At the r²SCAN level, a V_O–2F complex near the a-SiO2/β-Ga2O3(-201) interface (1.0 Å into the β-Ga2O3 from interface 1) (remark: one site in one model; not checked against measurements) shows a binding energy (positive if bound) relative to 2 free F atoms (charge 0 before and after) of 9.93 eV, a binding energy (positive if bound) relative to 2 free F atoms (Fermi level at the VBM of β-Ga2O3) of 6.84 eV, a binding energy (positive if bound) relative to 2 free F atoms (Fermi level at mid-gap of β-Ga2O3) of 9.86 eV and a binding energy (positive if bound) relative to 2 free F atoms (Fermi level at the CBM of β-Ga2O3) of 9.93 eV.

At the rev-vdW-DF2 level, an ordered monolayer of the thiol C10H5F17S (R-SH → RS* + H*, R = 1H,1H,2H,2H-perfluorodecyl, H* on a surface anion) on bare GaN(10-10) (2.43 molecules per nm², 2 per cell) (remark: not checked against measurements) shows a reaction energy per molecule (from the uncoated surface and the gas, negative if favourable) of -3.39 eV and a reaction energy per area (from the uncoated surface and the gas, negative if favourable) of -8.3 eV/nm².

At the HSE06 on r2SCAN geometries level, an O atom (neighbours Ga at 1.90 Å (which has 4 O), Ga at 1.93 Å (5 O), Ga at 2.01 Å (5 O), Zn at 2.05 Å (4 O); 2.34 Å from the defect) at an O vacancy (charge 0; the missing O was bonded to 1 In, 1 Ga and 2 Zn; nearest metals Zn at 1.7 Å, In at 1.7 Å, Zn at 1.8 Å, Ga at 2.4 Å and Ga at 3.6 Å) in amorphous In-Ga-Zn oxide (In:Ga:Zn = 1:4:1) (remark: such values missed their lab check; a learned potential made the glass) shows a quadrupole coupling C_Q of ¹⁷O of 0.96 MHz and a field-gradient asymmetry η of 0.57.

At the r2SCAN+rVV10 with HSE06 band edges level, Ge-site Co in cristobalite-like GeSe2 [I-42d] (remark: this method missed its lab check on levels) shows a zero phonon line (hole capture at charge -2) of 1.51 eV, a relaxation energy (hole capture at charge -2) of 0.19 eV, a mean phonon energy (hole capture at charge -2) of 28 meV, a lower bound on the Huang Rhys factor (hole capture at charge -2) of 7.0, a classical barrier to nonradiative capture (hole capture at charge -2) of 2.22 eV and an emission width at 300 K (hole capture at charge -2) of 0.25 eV.

According to DD-PBE0 on r2SCAN geometries, an extra Mo atom in amorphous CaMgSi2O6 (Fermi level at mid-gap) (remark: not checked against measurements; a learned potential made the glass; a higher charge may be more stable) has a most stable charge state of 3 e.

At the r²SCAN level, polar orthorhombic (Pca21) Hf0.5Zr0.5O2 with Ge on 6.25% of the cation sites and Ce on 6.25% of the cation sites (stress-free, one quasi-random Hf14Zr14Ge2Ce2O64 cell, single domain, axis 1 the long one and 3 along the polarization as counted from fluorite) (remark: not checked against measurements) shows an elastic constant C11 of 272 GPa, an elastic constant C22 of 371 GPa, an elastic constant C33 of 378 GPa, an elastic constant C23 of 134 GPa, an elastic constant C13 of 91 GPa and an elastic constant C12 of 107 GPa.

According to ωB97M-V on a saddle from the learned potential OrbMol-v2, the gas-phase protolysis RhH(CO)4 + HBr → RhBr(CO)4 + H2 (remark: not checked against measurements; DFT didn't confirm this saddle) has a transition-state electronic energy relative to the separated reactants (singlet path) of 122.4 kJ/mol.

According to r2SCAN+rVV10//rev-vdW-DF2, CoCl2 adsorbed on the mixed aluminum/cobalt-terminated (110) face of CoAl already carrying 14.3 aluminum adatoms per square nanometer (0.91 nm² cell) (remark: the same calculation in rev-vdW-DF2 missed its lab check on clean surfaces; an adsorbed state may be short-lived; it may split as it lands; the slab's lower magnetic state isn't used) has an adsorption energy (negative if bound) of -3.81 eV.

At the HSE06 on r2SCAN geometries level, an O atom (neighbours Ga at 1.85 Å (which has 4 O), Ga at 1.87 Å (4 O), Zn at 1.89 Å (4 O); 3.71 Å from the defect) at an O vacancy (charge 0; the missing O was bonded to 2 Ga and 1 Zn; nearest metals Zn at 1.5 Å, Ga at 1.8 Å, Ga at 2.1 Å, Zn at 3.1 Å and Zn at 3.3 Å) in a-In–Ga–Zn–O with cation ratio In:Ga:Zn = 1:1:2 (remark: such values missed their lab check; a learned potential made the glass; includes a lasting rearrangement of the glass) shows a quadrupole coupling C_Q of ¹⁷O of 4.45 MHz and a field-gradient asymmetry η of 0.45.

According to BEEF-vdW on rev-vdW-DF2 geometries, an ordered monolayer of the alkene C9H10 (Si-H* + R-CH=CH2 → Si-CH2CH2R*, R = benzyl) on H-terminated Si(111) (one H per surface Si atom) (3.91 molecules per nm², 2 per cell) (remark: not checked against measurements) has a reaction energy per molecule (from the uncoated surface and the gas, negative if favourable) of -1.44 eV.

According to r²SCAN, the N-Nb pair (N_Se–Nb_W) in 2H-WSe2 (2H polytype, at the measured lattice, charge -1, Cs symmetry, local vibrational mode: the highest of 3) has a harmonic wavenumber of 596 cm-1 and a harmonic wavenumber (¹⁵N in place of ¹⁴N at the defect's N) of 577 cm-1.

According to harmonic transition-state theory on optB88-vdW//rev-vdW-DF2, the reaction Rh(EtCp)(chd)* + O* → Rh(cyclo[C(CHCH3)CHCHCHCH])(chd)* + OH* on Rh(111) (chd: 1,3-cyclohexadiene) (remark: the same calculation in rev-vdW-DF2 missed its lab check on barriers; an adsorbate's ring lies on the surface, and has nearly left its metal) has a log10 of the backward rate constant in s⁻¹ (300 °C, per site at unit coverages) of -10.4.

According to r2SCAN with a full core hole, an O atom (of a hydroxyl; neighbours Zn at 1.91 Å (which has 4 O), Zn at 2.01 Å (4 O), Zn at 2.09 Å (5 O); H at 0.993 Å; 0.99 Å from the defect) at interstitial H (charge +1; as a hydroxyl; nearest metals Ga at 2.3 Å, Zn at 2.4 Å, Zn at 2.4 Å, Ga at 2.7 Å and Zn at 2.7 Å) in a-In–Ga–Zn–O with cation ratio In:Ga:Zn = 1:3:2 (1 eV broadening, energy scale calibrated to ZnO's measured peak) (remark: not checked against measurements; a learned potential made the glass) has a peak cross-section of the O K-edge absorption (1st of 2 peaks) of 1.27 Mb and a peak cross-section of the O K-edge absorption (2nd of 2 peaks) of 0.35 Mb.

At the rev-vdW-DF2 with HSE06 band edges level, Ta-site Re in LiNbO3-type TaLiO3 (with the pure elements as reservoirs) (remark: not checked against measurements) shows a formation energy with Fermi level in mid gap of 4.59 eV and a most stable charge with Fermi level in mid gap of 2 e.

At the rev-vdW-DF2 level, CH2CH2I* on Cl-precovered Mo(110), 8.9 Cl nm⁻² (1.12 nm² cell) (remark: this method missed its lab check on clean surfaces; the layer rearranges into a higher form than its reference, and a lower one may exist; an adsorbed state may be short-lived) shows a change in adsorption energy from the clean surface (positive if weaker) of 1.46 eV.

At the PBEsol (partly with r2SCAN force constants) + T-matrix level, interstitial Si in cubic In2O3 (charge +4) (remark: not checked against measurements; the defect's scattering is probably a little low; a charged defect's resonance can depend on the cell's size) shows a lowest resonant phonon-scattering frequency (sharp or broad, from the scattering phase shifts) of 2.0 THz.

According to HSE06-D3(BJ)//r2SCAN+rVV10, the reaction Ta-O-H* + SiH3(NiPr2) → Ta-O-SiH3* + HNiPr2 (next cycle's ligand exchange; following O-H* + TaCl5 → O-TaCl4* + HCl and then O-TaCl4* + H2O → O-TaCl3(OH)* + HCl and then O-TaCl3(OH)* + H2O → O-TaCl2(OH)2* + HCl and then O-TaCl2(OH)2* + H2O → O-TaCl(OH)3* + HCl and then O-TaCl(OH)3* + H2O → O-Ta(OH)4* + HCl; the grafted Ta is bonded to one O and one OH of the surface) on α-cristobalite SiO2(101) with 4.9 single silanols per nm² (1.63 nm² cell) (remark: not checked against measurements) has an adsorption energy before reaction (negative if bound) of -0.98 eV, a reaction energy (from the separated reactants to the separated products) of -0.89 eV, a reaction energy (from the separated reactants to the adsorbed products, before desorption) of -1.45 eV and a desorption energy of the gaseous product of 0.56 eV.

At the PBEsol ΔSCF on r2SCAN geometries level, the Te-Zn pair (Te_As–Zn_Ga) in GaAs (charge 0, atom: Zn with 3 As at 2.41 Å and 1 Te at 2.68 Å, part of the defect) (remark: such values missed their lab check, which had only other elements; one k-point can split like atoms by about 0.3 eV) shows a core-level Zn 2p binding-energy shift (relative to Zn on Ga's site at charge -1) of 0.43 eV.

According to RPBE//rev-vdW-DF2, AlH2(ads) → AlH(ads) + H(ads) on Al-terminated D023-ZrAl3(110) (remark: this method puts whole depositions too far uphill) has a reaction energy (each species adsorbed separately) of 0.00 eV.

At the r2SCAN on r2SCAN+rVV10 geometries level, intact adsorbed BuSH on clean (100) surface of germanium with p(2×2) ordering of buckled dimers (coverage 0.78 per nm²) shows a shift of the vacuum level by the adsorbate (relative to the adsorbate-free surface) of -0.70 eV.

At the LC-ωPBE-D3(BJ)/SMD//B3LYP-D4 with no outer waters level, the aqueous conversion of [Hf(C6H4O2)2(OH)(H2O)2]⁻ (pentagonal bipyramidal, singlet, ligand bound by 4 phenolic O) to [Hf(C6H4O2)2(OH)(H2O)]⁻ (octahedral, singlet, ligand bound by 4 phenolic O) (balanced by liquid water; ligand, in any protonation state: catecholate) (remark: not checked against measurements) shows a standard Gibbs energy change at 25 °C of -5.5 kJ/mol.

At the optB88-vdW//rev-vdW-DF2 level, the reaction SiN(CH3)2* → N(CH3)2* + Si* on Mo/Si-terminated tetragonal MoSi2(110) (remark: the same calculation in rev-vdW-DF2 missed its lab check) shows an activation barrier from the adsorbed reactant of 0.59 eV.

According to RPBE, a single Ni adatom on Ir(111) under 1.5% of biaxial tension (remark: the same calculation in r2SCAN+rVV10 missed its lab check on metal adatoms; functionals disagree on its spin) has an adsorption energy from the free atom (negative if bound) of -3.589 eV.

At the HSE06 at r2SCAN's lattice level, the N-N pair (N_O–N_O) in argutite (GeO2) (charge -1, C1 symmetry) shows a mean distance from N to 3 Ge neighbours (for the defect's N with the shorter distance to its nearest Ge) of 1.826 Å and a mean distance from N to 3 Ge neighbours (for the defect's N with the longer distance to its nearest Ge) of 1.907 Å.

At the HSEsol level, Lu on Hf's site next to interstitial Li in monoclinic HfO2 [P21/c] (in its lowest form at each charge) (remark: not checked against measurements) shows a relaxation volume (charge +1, Fermi level at the valence band top) of 7.2 Å³ and a relaxation volume (charge +1, Fermi level at the conduction band bottom) of 9.1 Å³.

According to optB88-vdW on rev-vdW-DF2 geometries, an ordered monolayer of the thiol C4H10S (R-SH → RS* + ½ H2, R = butyl) on bare β-Mo2N-type tetragonal W2N(001) (3.64 molecules per nm², 2 per cell) (remark: this kind of calculation missed its lab check; such changes were mostly too negative; noisy by about 0.05 eV) has a change in work function on coating of -0.85 eV.

At the RPBE on rescaled r2SCAN geometries level, a freestanding 1.05-nm-thick (11-20)-oriented thin film of Al3Pd2 [P-3m1] (5 atomic layers) (remark: this method missed its lab check on elements' work functions) shows a work function of 4.57 eV.

At the HSE level, the Ga-Sc pair (Ga_Zr–Sc_Zr) in monoclinic ZrO2 (charge -1, spin 1/2, about C1 symmetry, nucleus: Zr with 7 O at 2.05 to 2.27 Å, 3.68 Å from the atom with the most spin) (remark: this charge is never the stable one; the isotropic part is numerically unsure by about 3 MHz; the isotropic part lacks core polarization) shows a principal ⁹¹Zr hyperfine value (smallest in size) of 0.51 MHz, a principal ⁹¹Zr hyperfine value (middle in size) of 0.84 MHz and a principal ⁹¹Zr hyperfine value (largest in size) of 0.92 MHz.

According to DD-r2SCAN, the Cl-Zn pair (Cl_O–Zn_Ga) in monoclinic Ga2O3 (in its lowest form at each charge) (remark: not checked against measurements) has a lowest principal value of the elastic dipole (positive if it expands the crystal) (charge +2, Fermi level at the valence band top) of 6.7 eV, a middle principal value of the elastic dipole (positive if it expands the crystal) (charge +2, Fermi level at the valence band top) of 18.4 eV and a highest principal value of the elastic dipole (positive if it expands the crystal) (charge +2, Fermi level at the valence band top) of 22.3 eV.

According to r²SCAN, substitutional Cl on the O site in amorphous In-Ga-O (In:Ga = 2:1) (at an O site originally bonded to In at 2.08 Å, In at 2.14 Å, In at 2.15 Å, In at 2.40 Å) (remark: a learned potential made the glass; not checked against measurements; one site in one model) has a Fermi level, counted upwards from the conduction band minimum, at which the ion takes two electrons and parts into a neutral O vacancy and a distant ion (charge +1) of 0.66 eV.

At the ωB97X-D3(BJ) level, gaseous ScH(tBu)2⁻ (doublet, rearranged, anion of: bis(tert-butyl)hydridoscandium) shows a shortest Sc-H distance of 1.919 Å and a shortest Sc-C distance of 2.254 Å.

At the r²SCAN level, an unsaturated bond on a Si atom bonded to three other Si atoms, close to the interface of SiO2 on Si(001), model 3 (0.8 Å into the Si from interface 2, total charge 0, reaction: Si• + H2O → Si-OH + H) (remark: one path at one site in one model; the bonds that change differ from those named; the released atom ends up bonded, not free; an end point may not be fully relaxed; the path dips below its end; the products have a lower arrangement; not checked against measurements) shows a reverse barrier of 0.82 eV.